First-principles data

* Ta3MnPt12 (Im-3m): DFT-r2SCAN bulk modulus 265 GPa
* Cs3Cu4Hg(SO4)8 (P1): r²SCAN+U bulk modulus 38 GPa
* CaAgP (P-62m): DFT-r2SCAN bulk modulus 73 GPa
* Er5P4S (I4/m): DFT-r2SCAN bulk modulus 98 GPa
* orthorhombic CaVO3: r²SCAN+U bulk modulus 185 GPa
* Tm7ScTa8C16 (P-1): DFT-r2SCAN bulk modulus 233 GPa
* Nb2O3 (diniobium trioxide) (C2/c): DFT-r2SCAN bulk modulus 232 GPa
* NbMo2O8 (P-3m1): DFT-r2SCAN bulk modulus 37 GPa
* Bi2Si3O9 (P63/m): DFT-r2SCAN bulk modulus 58 GPa
* MgCo7Si16 (Fm-3m): DFT-r2SCAN bulk modulus 168 GPa
* Y2Co2Al (Immm): r²SCAN+rVV10 bulk modulus 86 GPa
* BaYFeO4 (Pnma): r²SCAN+U bulk modulus 140 GPa
* Rb2NaFeF6 (Fm-3m): r²SCAN+U bulk modulus 48 GPa
* Ca3RhGa3 (Cmcm): DFT-r2SCAN bulk modulus 54 GPa
* LiHgAsO4 (Cmcm): DFT-r2SCAN bulk modulus 76 GPa
* Mn2TiO6 (P-31m): DFT-r2SCAN bulk modulus 247 GPa
* Mg2FeF6 (P42/mnm): r²SCAN+U bulk modulus 107 GPa
* Y2Si (Pnma): DFT-r2SCAN bulk modulus 69 GPa
* PbMg7Hg8O16 (C2/m): DFT-PBEsol bulk modulus 95 GPa
* Ba2PtO3 (Imm2): DFT-r2SCAN bulk modulus 100 GPa
* chalcopyrite CGSe (I-42d): r²SCAN+rVV10 bulk modulus 73 GPa; vs measured: bulk modulus 71 GPa (chalcopyrite)
* Ti3Ga2C2 (P-3m1): DFT-r2SCAN bulk modulus 146 GPa
* LaCuOSe (lanthanum copper oxyselenide) (P4/nmm): DFT-r2SCAN bulk modulus 83 GPa
* SrTi7Ta8C16 (P-1): DFT-PBEsol bulk modulus 278 GPa
* Li3SbS4 (lithium tetrathioantimonate) (Pmn21): r²SCAN+rVV10 bulk modulus 32 GPa
* spinel cadmium gallium oxide (Fd-3m): r²SCAN+rVV10 bulk modulus 186 GPa
* RbLiZn2O3 (P42/mnm): DFT-r2SCAN bulk modulus 82 GPa
* Ca5Tl2Bi6 (Pbam): r²SCAN+rVV10 bulk modulus 34 GPa
* CaCdSe2 (P-4m2): r²SCAN+rVV10 bulk modulus 44 GPa
* URuSb2 (P4/nmm): r²SCAN+rVV10 bulk modulus 88 GPa
* Sr5Sn3 (I4/mcm): DFT-PBEsol bulk modulus 28 GPa
* CeTeO5 (C2/c): DFT-r2SCAN bulk modulus 166 GPa